Relaxed structures from a DFT study of Al on Ir's site paired with one Ir vacancy in Al3Ir (P63/mmc)

They can include metastable forms and reference structures, such as a clean host or a free molecule. Learned potentials proposed many of the starting structures, and made any amorphous part.

A periodic cell (Al109Ir34), relaxed in r2SCAN:
143
Lattice="6.4076 -11.0984 0 -12.8153 0 0 0 0 -15.4911" pbc="T T T"
Al -4.34 -9.893 -14.902
Al 4.318 -9.867 -14.909
Al 0.025 -9.834 -14.925
Al -2.091 -6.154 -14.873
Al 2.166 -6.183 -14.904
Al -6.452 -6.108 -14.889
Al -8.525 -2.537 -14.884
Al -0.042 -2.456 -14.872
Al -4.281 -2.472 -14.829
Al 2.135 -11.087 -13.63
Ir -6.411 -8.639 -13.579
Ir -2.135 -8.628 -13.56
Ir 2.146 -8.641 -13.587
Al -4.277 -7.398 -13.611
Al 0.015 -7.402 -13.56
Al 4.272 -7.4 -13.598
Ir -8.543 -4.933 -13.581
Ir -4.272 -4.924 -13.578
Al 2.131 -3.71 -13.601
Ir -6.396 -1.238 -13.562
Ir -2.156 -1.246 -13.592
Al -8.545 -0.008 -13.612
Ir -0.011 -4.931 -13.54
Al -6.415 -3.701 -13.549
Al -2.137 -3.705 -13.548
Ir -10.694 -1.242 -13.529
Al -0.015 -0.01 -13.532
Al -4.255 -9.885 -12.255
Al 0.004 -9.885 -12.28
Al 4.239 -9.866 -12.273
Al -6.419 -6.189 -12.255
Al 2.138 -6.151 -12.263
Al -8.577 -2.458 -12.255
Al -2.122 -6.183 -12.241
Al 0.034 -2.492 -12.236
Al -4.277 -2.429 -12.234
Al -6.431 -8.67 -11.028
Al -2.108 -8.662 -11.009
Al 2.122 -8.599 -11.034
Al -8.569 -4.918 -11.003
Al -4.268 -4.912 -11.043
Al 0.024 -4.926 -10.958
Al -2.094 -1.253 -11.026
Al -6.455 -1.242 -11.021
Al -10.68 -1.267 -10.946
Al -4.28 -7.419 -9.766
Al -4.273 -0.002 -9.784
Ir -4.276 -9.855 -9.703
Ir -0.011 -9.87 -9.73
Ir 4.28 -9.874 -9.729
Al -8.53 -7.402 -9.672
Al -0.02 -7.397 -9.653
Ir -6.388 -6.171 -9.705
Ir -2.17 -6.18 -9.698
Ir 2.136 -6.224 -9.716
Al -6.404 -3.706 -9.661
Ir -4.268 -2.474 -9.72
Ir -0.051 -2.459 -9.695
Ir -8.494 -2.448 -9.714
Al -12.8 -0.013 -9.657
Al -8.565 -0.003 -9.656
Al -2.135 -3.718 -9.625
Al -10.67 -3.708 -9.486
Al 2.135 -8.676 -8.421
Al -6.367 -8.635 -8.394
Al -2.195 -8.62 -8.367
Al -4.294 -5.026 -8.433
Al -8.585 -4.899 -8.379
Al -6.375 -1.192 -8.415
Al -2.169 -1.188 -8.408
Al 0.134 -4.908 -8.313
Al -10.687 -1.381 -8.288
Al -0.055 -9.819 -7.156
Al -4.293 -9.96 -7.133
Al 4.329 -9.783 -7.138
Al -6.547 -6.231 -7.088
Al -2.021 -6.147 -7.136
Al -4.274 -2.484 -7.143
Al 2.219 -6.328 -7.029
Al -0.207 -2.478 -7.018
Al -8.36 -2.443 -7.022
Al -10.667 -3.703 -6.591
Al 2.155 -11.065 -6.017
Ir -6.406 -8.709 -5.869
Ir 2.114 -8.708 -5.909
Ir -8.487 -4.94 -5.929
Al -4.263 -4.864 -5.893
Ir -2.221 -1.219 -5.9
Ir -6.326 -1.148 -5.906
Ir -2.142 -8.612 -5.817
Al -4.328 -7.409 -5.843
Ir -0.012 -4.956 -5.804
Ir -10.658 -1.216 -5.788
Al 0.064 -7.398 -5.69
Al -0.032 -0.088 -5.689
Al -8.514 -0.032 -5.695
Al 4.185 -7.412 -5.429
Al -6.511 -3.558 -5.282
Al -2.005 -3.586 -5.147
Al 0.13 -9.907 -4.517
Al 4.185 -9.917 -4.498
Al -4.276 -9.816 -4.526
Al -2.181 -6.246 -4.475
Al -4.285 -2.169 -4.451
Al 0.75 -2.902 -4.389
Al -6.71 -6.101 -4.349
Al 2.409 -5.404 -4.319
Al -9.162 -2.997 -4.335
Al 2.149 -8.358 -3.413
Al -6.724 -1.258 -3.39
Al -1.806 -1.278 -3.404
Al -6.458 -8.663 -3.324
Al -2.051 -8.711 -3.267
Al 0.001 -5.22 -3.253
Al -4.356 -4.915 -3.331
Al -10.613 -1.07 -3.211
Al -6.717 -3.818 -2.525
Al -8.513 -7.242 -2.383
Al 2.178 -11.066 -2.279
Al -2.089 -3.762 -2.292
Al -10.645 -3.741 -2.199
Al -4.237 -7.415 -2.077
Ir 0.003 -9.946 -1.96
Ir -4.26 -9.829 -1.954
Al -6.368 -11.066 -1.87
Ir 4.316 -9.863 -1.948
Ir -6.283 -6.167 -1.88
Ir -2.097 -6.246 -1.913
Ir 2.049 -6.234 -1.893
Al -4.359 -2.53 -1.887
Ir 0.007 -2.429 -1.901
Ir -8.583 -2.346 -1.874
Al -2.158 -11.045 -1.827
Al 0.002 -7.51 -1.816
Al -8.566 -4.954 -0.874
Al 2.261 -8.651 -0.728
Al -6.457 -8.529 -0.682
Al -4.247 -5.006 -0.659
Al 0.043 -4.881 -0.651
Al -6.435 -1.242 -0.658
Al -2.153 -1.219 -0.701
Al -2.209 -8.607 -0.607
Al -10.684 -1.345 -0.6

A periodic cell (Al109Ir34), relaxed in r2SCAN:
143
Lattice="6.4076 -11.0984 0 -12.8153 0 0 0 0 -15.4911" pbc="T T T"
Al -0.031 -9.848 -14.852
Al 4.277 -9.849 -14.863
Al -6.409 -6.164 -14.85
Al 2.135 -6.155 -14.862
Al -8.55 -2.467 -14.86
Al -4.286 -2.464 -14.857
Al 0.012 -2.47 -14.862
Al -4.245 -9.842 -14.846
Al -2.133 -6.198 -14.841
Al -6.406 -11.09 -13.536
Al -2.136 -11.094 -13.538
Al 2.129 -11.092 -13.538
Ir -6.406 -8.618 -13.537
Ir -2.137 -8.628 -13.537
Ir 2.133 -8.627 -13.537
Al -4.27 -7.393 -13.538
Al 0.001 -7.397 -13.535
Al 4.268 -7.394 -13.538
Ir -8.541 -4.929 -13.537
Ir -4.279 -4.929 -13.538
Ir 0.003 -4.934 -13.537
Al -10.679 -3.696 -13.538
Al -6.411 -3.697 -13.536
Al -2.136 -3.705 -13.537
Ir -10.676 -1.228 -13.537
Ir -6.414 -1.237 -13.537
Ir -2.14 -1.236 -13.537
Al -0.031 -9.851 -12.223
Al -4.243 -9.84 -12.228
Al 4.275 -9.848 -12.212
Al -6.409 -6.166 -12.225
Al -2.135 -6.197 -12.235
Al 2.137 -6.154 -12.213
Al -8.551 -2.467 -12.214
Al -4.283 -2.463 -12.217
Al 0.011 -2.472 -12.212
Al -6.377 -8.62 -10.984
Al 2.101 -8.626 -10.982
Al -0.028 -4.968 -10.987
Al -8.529 -4.938 -10.973
Al -4.258 -4.95 -10.993
Al -10.667 -1.194 -10.989
Al -6.426 -1.211 -10.98
Al -2.141 -1.229 -10.987
Al -2.129 -8.624 -10.851
Al 6.396 -11.095 -9.676
Ir -4.313 -9.874 -9.712
Ir 0.022 -9.883 -9.697
Ir 4.269 -9.858 -9.651
Al -8.539 -7.388 -9.678
Ir -6.385 -6.183 -9.689
Ir 2.117 -6.174 -9.651
Ir -2.128 -6.111 -9.734
Al 2.136 -3.698 -9.731
Ir -4.281 -2.475 -9.665
Ir -8.543 -2.446 -9.653
Al -4.269 -0.007 -9.657
Al -2.147 -11.055 -9.556
Al -6.42 -3.711 -9.634
Al -2.133 -3.68 -9.629
Ir -0.003 -2.458 -9.65
Al -4.218 -7.413 -9.546
Al -0.042 -7.416 -9.531
Al -6.411 -8.627 -8.359
Al 2.177 -8.634 -8.362
Al -4.266 -4.901 -8.379
Al 0.044 -4.89 -8.363
Al -10.703 -1.277 -8.365
Al -6.406 -1.247 -8.36
Al -2.136 -1.211 -8.35
Al -8.595 -4.915 -8.321
Al -2.062 -8.685 -7.894
Al -4.312 -9.943 -7.173
Al -2.086 -6.097 -7.201
Al 0.122 -9.928 -7.148
Al 4.274 -9.855 -7.111
Al -6.393 -6.165 -7.134
Al 2.069 -6.224 -7.088
Al -4.282 -2.451 -7.12
Al -8.554 -2.38 -7.088
Al -0.009 -2.445 -7.102
Al -6.408 -11.055 -5.789
Al -2.118 -10.767 -5.792
Ir -6.293 -8.568 -5.792
Ir 2.166 -8.648 -5.792
Al -3.788 -7.698 -5.791
Al -0.257 -7.604 -5.79
Al -8.514 -7.397 -5.793
Al -4.263 -5.043 -5.792
Ir -0.026 -4.99 -5.792
Ir -8.557 -4.94 -5.792
Al -6.423 -3.662 -5.79
Al -2.142 -3.675 -5.796
Al 2.126 -3.715 -5.793
Ir -10.694 -1.22 -5.792
Ir -6.435 -1.176 -5.792
Ir -2.109 -1.198 -5.792
Al -4.245 -0.012 -5.793
Al 4.271 -9.855 -4.473
Al -6.393 -6.168 -4.45
Al 2.072 -6.223 -4.497
Al -4.278 -2.451 -4.464
Al -8.555 -2.378 -4.496
Al -0.011 -2.45 -4.482
Al -4.309 -9.941 -4.409
Al 0.122 -9.93 -4.435
Al -2.088 -6.093 -4.384
Al -2.059 -8.681 -3.69
Al -8.592 -4.914 -3.262
Al -6.411 -8.63 -3.225
Al 2.174 -8.633 -3.221
Al -4.271 -4.901 -3.204
Al 0.044 -4.894 -3.221
Al -10.706 -1.276 -3.219
Al -6.406 -1.251 -3.224
Al -2.134 -1.21 -3.234
Al -2.148 -11.054 -2.033
Al -4.218 -7.414 -2.04
Al -0.041 -7.416 -2.047
Al -2.133 -3.681 -1.959
Al 6.394 -11.096 -1.904
Ir -4.314 -9.874 -1.871
Ir 0.022 -9.883 -1.887
Ir 4.268 -9.858 -1.932
Al -8.539 -7.388 -1.907
Ir -6.385 -6.182 -1.895
Ir 2.117 -6.173 -1.933
Ir -2.128 -6.113 -1.851
Al -6.42 -3.71 -1.945
Al 2.136 -3.698 -1.854
Ir -4.281 -2.476 -1.919
Ir -0.004 -2.459 -1.934
Ir -8.543 -2.446 -1.931
Al -4.269 -0.007 -1.929
Al -2.131 -8.626 -0.733
Al -6.377 -8.619 -0.6
Al 2.104 -8.628 -0.602
Al -4.256 -4.951 -0.591
Al -0.028 -4.965 -0.597
Al -8.532 -4.939 -0.61
Al -10.664 -1.194 -0.595
Al -6.427 -1.208 -0.604
Al -2.144 -1.231 -0.596

A periodic cell (Al109Ir34), relaxed in r2SCAN:
143
Lattice="6.4076 -11.0984 0 -12.8153 0 0 0 0 -15.4911" pbc="T T T"
Al -4.281 -9.875 -14.887
Al -0.005 -9.901 -14.878
Al 4.279 -9.875 -14.889
Al -6.411 -6.169 -14.877
Al -2.141 -6.184 -14.884
Al 2.146 -6.175 -14.89
Al -8.51 -2.459 -14.873
Al -4.303 -2.453 -14.868
Al -0.001 -2.455 -14.889
Ir -6.406 -8.635 -13.564
Ir -2.146 -8.639 -13.564
Ir 2.136 -8.641 -13.564
Al -4.275 -7.406 -13.566
Al -0.001 -7.412 -13.56
Al 4.271 -7.408 -13.567
Ir -8.534 -4.942 -13.564
Ir -4.275 -4.944 -13.564
Ir -0.008 -4.938 -13.565
Al -10.674 -3.705 -13.566
Al -6.405 -3.704 -13.561
Al -2.144 -3.7 -13.566
Ir -10.676 -1.236 -13.564
Ir -6.407 -1.24 -13.564
Ir -2.138 -1.234 -13.565
Al -8.543 -0.005 -13.566
Al -4.273 -0.003 -13.565
Al 0 -0.005 -13.562
Al -6.411 -6.172 -12.252
Al -8.513 -2.457 -12.255
Al -4.299 -2.452 -12.262
Al -4.277 -9.874 -12.241
Al -0.005 -9.905 -12.249
Al 4.277 -9.872 -12.24
Al -2.145 -6.18 -12.244
Al 2.152 -6.173 -12.239
Al -0.002 -2.46 -12.24
Al -2.127 -8.662 -11.007
Al 2.119 -8.666 -11.009
Al -6.409 -8.623 -11
Al -8.518 -4.914 -11.01
Al -4.285 -4.914 -11.02
Al -0.003 -4.946 -11.015
Al -10.643 -1.244 -11.016
Al -2.181 -1.243 -11.014
Al -6.401 -1.237 -10.878
Ir -4.223 -2.491 -9.761
Al -0.002 -0.004 -9.755
Ir -4.257 -9.878 -9.68
Ir 4.252 -9.881 -9.678
Ir -0.007 -9.842 -9.723
Al -8.535 -7.404 -9.706
Al -4.29 -7.407 -9.664
Al -0.008 -7.397 -9.678
Ir -2.15 -6.173 -9.692
Ir 2.137 -6.176 -9.678
Ir -6.414 -6.141 -9.715
Al -2.12 -3.71 -9.658
Al 2.129 -3.716 -9.706
Ir -8.575 -2.502 -9.739
Ir 0.002 -2.476 -9.677
Al -6.396 -3.649 -9.567
Al -8.515 -0.036 -9.583
Al -4.31 -0.032 -9.562
Al -2.154 -8.628 -8.387
Al 2.154 -8.602 -8.389
Al -8.548 -4.942 -8.385
Al -4.242 -4.949 -8.406
Al 0.016 -4.945 -8.377
Al -10.731 -1.237 -8.392
Al -2.083 -1.22 -8.391
Al -6.421 -8.685 -8.348
Al -6.419 -1.141 -7.919
Al 0.003 -9.726 -7.174
Al -6.403 -6.153 -7.161
Al -8.632 -2.465 -7.201
Al -4.192 -2.462 -7.228
Al -4.206 -9.923 -7.114
Al 4.187 -9.898 -7.114
Al -2.128 -6.187 -7.147
Al 2.138 -6.176 -7.138
Al 0.008 -2.486 -7.129
Ir -2.103 -8.688 -5.819
Ir -6.424 -8.643 -5.818
Ir 2.134 -8.601 -5.819
Al -8.53 -7.378 -5.822
Al -4.25 -7.434 -5.821
Al 0 -7.373 -5.811
Ir -8.434 -4.868 -5.818
Al -4.367 -4.872 -5.818
Ir 0.041 -4.93 -5.82
Al -10.645 -3.725 -5.821
Al -2.121 -3.72 -5.822
Al -6.428 -3.132 -5.817
Ir -10.678 -1.256 -5.819
Ir -2.202 -1.23 -5.82
Al -8.251 -0.154 -5.82
Al -4.582 -0.123 -5.819
Al -0.022 -0.004 -5.816
Al -4.203 -9.921 -4.523
Al 4.184 -9.895 -4.523
Al 0.003 -9.735 -4.461
Al -6.405 -6.158 -4.477
Al -2.133 -6.181 -4.49
Al 2.145 -6.172 -4.5
Al 0.008 -2.489 -4.509
Al -8.634 -2.464 -4.437
Al -4.186 -2.463 -4.411
Al -6.416 -1.15 -3.715
Al -6.42 -8.69 -3.289
Al -2.15 -8.623 -3.25
Al -8.544 -4.939 -3.251
Al 0.017 -4.949 -3.261
Al 2.149 -8.599 -3.248
Al -4.25 -4.949 -3.231
Al -10.735 -1.236 -3.246
Al -2.08 -1.216 -3.248
Al -6.398 -3.65 -2.06
Al -8.514 -0.036 -2.06
Al -4.311 -0.03 -2.078
Ir -4.257 -9.879 -1.958
Ir 4.252 -9.881 -1.96
Al -4.291 -7.408 -1.974
Al -0.008 -7.395 -1.951
Ir 2.137 -6.175 -1.959
Al -2.123 -3.709 -1.99
Ir 0 -2.477 -1.961
Ir -0.007 -9.839 -1.912
Al -8.535 -7.405 -1.935
Ir -2.152 -6.172 -1.946
Ir -6.415 -6.142 -1.922
Al 2.128 -3.714 -1.933
Ir -8.575 -2.502 -1.898
Ir -4.227 -2.49 -1.878
Al -0.002 -0.004 -1.877
Al -6.403 -1.232 -0.759
Al -2.13 -8.665 -0.631
Al 2.122 -8.668 -0.628
Al -6.41 -8.62 -0.637
Al -8.523 -4.917 -0.626
Al -4.281 -4.915 -0.617
Al -0.006 -4.94 -0.624
Al -10.639 -1.244 -0.622
Al -2.184 -1.246 -0.625

A periodic cell (Al109Ir34), relaxed in r2SCAN:
143
Lattice="6.4076 -11.0984 0 -12.8153 0 0 0 0 -15.4911" pbc="T T T"
Al -4.27 -9.954 -14.897
Al -0.089 -9.857 -14.921
Al 4.364 -9.857 -14.921
Al 2.138 -6.259 -14.947
Al -6.408 -6.112 -14.881
Al -2.131 -6.112 -14.881
Al -8.488 -2.457 -14.881
Al -0.052 -2.457 -14.881
Al -4.27 -2.512 -14.818
Al 2.138 -11.085 -13.685
Ir -6.397 -8.643 -13.563
Ir -2.142 -8.644 -13.563
Ir 2.138 -8.634 -13.601
Al -8.536 -7.404 -13.576
Al -4.27 -7.402 -13.626
Al -0.003 -7.404 -13.577
Ir -4.27 -4.927 -13.623
Al 2.138 -3.728 -13.642
Ir -10.678 -1.261 -13.559
Ir -6.396 -1.238 -13.584
Ir -2.144 -1.238 -13.584
Ir -8.531 -4.933 -13.549
Ir -0.008 -4.933 -13.549
Al -6.404 -3.701 -13.55
Al -2.136 -3.701 -13.55
Al -8.543 -0.015 -13.536
Al 0.003 -0.015 -13.536
Al 0.037 -9.878 -12.282
Al 4.238 -9.878 -12.282
Al 2.138 -6.143 -12.283
Al -4.27 -9.864 -12.248
Al -6.415 -6.185 -12.244
Al -2.125 -6.185 -12.244
Al -8.584 -2.499 -12.249
Al 0.044 -2.499 -12.249
Al -4.27 -2.409 -12.234
Al -6.431 -8.664 -11.012
Al -2.109 -8.664 -11.012
Al 2.138 -8.585 -11.042
Al -8.575 -4.926 -10.973
Al -4.27 -4.909 -11.039
Al 0.036 -4.926 -10.973
Al -10.678 -1.268 -10.96
Al -6.462 -1.245 -11.034
Al -2.078 -1.245 -11.034
Al 2.138 -11.096 -9.806
Ir -0.004 -9.867 -9.735
Ir 4.28 -9.867 -9.735
Ir -4.27 -9.85 -9.699
Al -8.524 -7.396 -9.663
Al -4.27 -7.406 -9.74
Al -0.016 -7.396 -9.663
Ir -6.383 -6.165 -9.687
Ir -2.157 -6.165 -9.687
Ir 2.138 -6.229 -9.731
Al -6.398 -3.705 -9.654
Al -2.141 -3.705 -9.653
Ir -8.49 -2.45 -9.711
Ir -4.27 -2.463 -9.725
Ir -0.05 -2.45 -9.711
Al -12.797 -0.003 -9.655
Al -8.558 -0.003 -9.655
Al 2.138 -3.709 -9.461
Al 2.138 -8.693 -8.423
Al -6.366 -8.62 -8.372
Al -2.174 -8.62 -8.372
Al -4.27 -4.99 -8.364
Al -6.357 -1.193 -8.428
Al -2.182 -1.192 -8.428
Al -8.605 -4.89 -8.344
Al 0.065 -4.89 -8.344
Al -10.677 -1.353 -8.308
Al -0.04 -9.835 -7.152
Al 4.315 -9.835 -7.152
Al -4.27 -9.938 -7.126
Al 2.138 -6.319 -7.109
Al -6.505 -6.166 -7.093
Al -2.034 -6.166 -7.093
Al -4.27 -2.452 -7.115
Al -8.341 -2.435 -7.04
Al -0.199 -2.435 -7.04
Al -10.677 -3.684 -6.663
Al 2.138 -11.048 -5.87
Ir 2.138 -8.654 -5.898
Ir -6.346 -1.17 -5.931
Ir -2.193 -1.17 -5.931
Ir -6.428 -8.65 -5.837
Ir -2.111 -8.65 -5.837
Al -4.27 -7.391 -5.814
Ir -8.522 -4.949 -5.841
Ir -0.018 -4.949 -5.841
Ir -10.678 -1.202 -5.811
Al 0.03 -7.395 -5.665
Al 4.245 -7.395 -5.665
Al -4.27 -4.809 -5.725
Al -8.52 -0.041 -5.684
Al -0.019 -0.041 -5.683
Al -6.53 -3.559 -5.201
Al -2.01 -3.559 -5.202
Al 0.094 -9.907 -4.511
Al 4.182 -9.907 -4.511
Al -4.27 -9.745 -4.514
Al 2.138 -5.437 -4.504
Al -6.209 -6.168 -4.396
Al -2.33 -6.168 -4.396
Al -9.258 -2.884 -4.418
Al 0.718 -2.884 -4.418
Al -4.27 -2.178 -4.424
Al 2.138 -8.358 -3.4
Al -6.764 -1.282 -3.424
Al -1.775 -1.282 -3.424
Al -6.512 -8.684 -3.268
Al -2.028 -8.684 -3.267
Al -8.452 -5.174 -3.251
Al -0.088 -5.174 -3.251
Al -10.678 -1.015 -3.228
Al 2.138 -11.072 -2.562
Al -4.27 -7.263 -2.454
Al -6.37 -3.792 -2.387
Al -2.17 -3.792 -2.387
Al 2.138 -3.738 -2.268
Ir 0.001 -9.94 -1.955
Ir 4.275 -9.94 -1.954
Ir -4.27 -9.784 -1.965
Ir 2.138 -6.224 -1.97
Ir -6.493 -6.247 -1.889
Ir -2.046 -6.247 -1.889
Al -4.27 -2.473 -1.86
Ir -8.539 -2.445 -1.912
Ir 0 -2.445 -1.912
Al -6.369 -11.074 -1.832
Al -2.171 -11.074 -1.832
Al 0.039 -7.492 -1.81
Al 4.237 -7.491 -1.81
Al -4.27 -5.047 -0.881
Al 2.138 -8.874 -0.708
Al -8.554 -4.873 -0.659
Al 0.014 -4.873 -0.659
Al -6.387 -1.234 -0.698
Al -2.152 -1.234 -0.699
Al -6.243 -8.538 -0.64
Al -2.297 -8.538 -0.64
Al -10.678 -1.419 -0.63

A periodic cell (Al109Ir34), relaxed in r2SCAN:
143
Lattice="6.4076 -11.0984 0 -12.8153 0 0 0 0 -15.4911" pbc="T T T"
Al 0.003 -9.878 -14.858
Al 4.252 -9.863 -14.897
Al -4.244 -9.845 -14.882
Al -6.367 -6.15 -14.866
Al 2.132 -6.154 -14.866
Al -8.547 -2.478 -14.87
Al -4.278 -2.502 -14.864
Al 0.011 -2.508 -14.891
Al -2.16 -6.154 -14.839
Ir -6.395 -8.637 -13.554
Ir -2.136 -8.64 -13.552
Ir 2.128 -8.635 -13.561
Al -8.537 -7.402 -13.563
Ir 0 -4.932 -13.555
Al -2.135 -3.699 -13.556
Ir -2.134 -1.238 -13.554
Al -8.546 -0.004 -13.552
Al 0.001 -0.005 -13.591
Al -4.267 -7.4 -13.544
Al -0.007 -7.398 -13.543
Ir -8.541 -4.932 -13.544
Ir -4.269 -4.935 -13.545
Al -6.406 -3.702 -13.533
Al 2.136 -3.7 -13.543
Ir -10.676 -1.233 -13.545
Ir -6.416 -1.237 -13.538
Al -4.271 -0.01 -13.545
Al -4.282 -9.874 -12.245
Al -0.014 -9.892 -12.219
Al 4.292 -9.867 -12.242
Al -6.385 -6.161 -12.249
Al -2.172 -6.136 -12.232
Al 2.15 -6.149 -12.22
Al -8.553 -2.467 -12.224
Al -4.267 -2.497 -12.237
Al 0.004 -2.457 -12.239
Al -6.387 -8.616 -11
Al -2.155 -8.607 -11.014
Al 2.122 -8.638 -11.012
Al -8.483 -4.921 -10.988
Al -0.035 -4.932 -11.009
Al -6.398 -1.296 -10.978
Al -10.686 -1.22 -10.982
Al -2.145 -1.244 -11
Al -4.298 -4.918 -10.863
Al -6.389 -11.094 -9.67
Al 2.122 -11.088 -9.68
Ir 4.271 -9.877 -9.676
Ir -4.26 -9.825 -9.695
Ir -0.014 -9.847 -9.66
Al -0.002 -7.393 -9.651
Al 4.249 -7.415 -9.718
Ir -6.459 -6.21 -9.738
Ir -2.105 -6.165 -9.721
Ir 2.12 -6.173 -9.656
Al 2.137 -3.701 -9.743
Ir -8.527 -2.479 -9.662
Ir -0.013 -2.472 -9.673
Ir -4.281 -2.43 -9.715
Al -8.552 -0.01 -9.664
Al -4.273 -7.336 -9.572
Al -2.173 -3.707 -9.593
Al -6.375 -3.742 -9.482
Al -2.135 -8.661 -8.408
Al -6.425 -8.62 -8.374
Al 2.159 -8.635 -8.379
Al -8.645 -4.978 -8.356
Al 0.033 -4.894 -8.391
Al -6.425 -1.181 -8.353
Al -2.13 -1.209 -8.381
Al -10.669 -1.294 -8.329
Al -4.203 -4.871 -7.91
Al -1.987 -6.207 -7.168
Al -6.472 -6.134 -7.203
Al -4.281 -2.349 -7.166
Al -4.293 -9.859 -7.144
Al 4.268 -9.884 -7.136
Al 0.023 -9.801 -7.097
Al 2.019 -6.225 -7.082
Al -8.45 -2.554 -7.102
Al -0.082 -2.489 -7.107
Al -8.511 -7.422 -5.87
Al -8.511 -0.038 -5.864
Al -6.398 -11.08 -5.815
Al 2.135 -11.08 -5.802
Ir -6.298 -8.57 -5.81
Al -2.204 -8.562 -5.823
Ir 2.182 -8.643 -5.834
Al -4.289 -6.819 -5.796
Ir -8.538 -4.952 -5.794
Ir -0.075 -4.914 -5.833
Al -6.117 -3.858 -5.782
Al -2.446 -3.825 -5.818
Al 2.115 -3.705 -5.812
Ir -6.371 -1.301 -5.791
Ir -10.692 -1.239 -5.802
Ir -2.139 -1.204 -5.81
Al 0.054 -7.394 -5.332
Al -4.273 -9.871 -4.48
Al 4.296 -9.86 -4.502
Al 2.253 -6.166 -4.461
Al -8.489 -2.499 -4.509
Al -0.086 -2.49 -4.518
Al 0.002 -9.954 -4.446
Al -6.522 -6.19 -4.439
Al -2.1 -6.117 -4.35
Al -4.258 -2.339 -4.447
Al -4.34 -4.847 -3.679
Al 2.166 -8.669 -3.28
Al 0.081 -4.905 -3.269
Al -10.695 -1.287 -3.272
Al -2.131 -8.662 -3.238
Al -6.395 -8.643 -3.241
Al -8.555 -4.9 -3.212
Al -6.415 -1.262 -3.217
Al -2.121 -1.195 -3.239
Al 0.016 -7.41 -2.29
Al -2.165 -3.74 -2.078
Ir 4.281 -9.876 -1.959
Al -4.254 -7.358 -2.029
Al -6.377 -3.729 -1.978
Ir -0.019 -2.477 -1.956
Al -8.563 -0.009 -1.951
Al 2.136 -11.095 -1.927
Ir -0.015 -9.899 -1.911
Ir -4.279 -9.847 -1.929
Al 4.272 -7.415 -1.939
Ir -6.426 -6.194 -1.893
Ir 2.167 -6.157 -1.926
Al 2.132 -3.696 -1.862
Ir -8.527 -2.478 -1.936
Ir -4.274 -2.445 -1.896
Al -12.806 -0.006 -1.93
Ir -2.098 -6.192 -1.837
Al -4.24 -4.936 -0.738
Al -6.391 -8.621 -0.615
Al -2.069 -8.582 -0.625
Al 2.072 -8.597 -0.643
Al -8.52 -4.957 -0.599
Al -0.039 -5.016 -0.638
Al -2.14 -1.276 -0.618
Al -10.684 -1.217 -0.619
Al -6.399 -1.244 -0.603
